DFT results

an O dangling bond (backed by one Si) with added H near the interface of SiO2 on Si(110) (model 2), 3.6 Å into the amorphous SiO2 from interface 2 by HSE06 hybrid DFT (remark: one site in one model; a lower structure may be missing; this method missed its lab check) → binding energy (positive if bound) relative to interstitial H 4.1 Å into the amorphous SiO2 (Fermi level at the VBM of Si) 3.58 eV, binding energy (positive if bound) relative to interstitial H 4.1 Å into the amorphous SiO2 (Fermi level at mid-gap of Si) 3.58 eV, binding energy (positive if bound) relative to interstitial H 4.1 Å into the amorphous SiO2 (Fermi level at the CBM of Si) 3.40 eV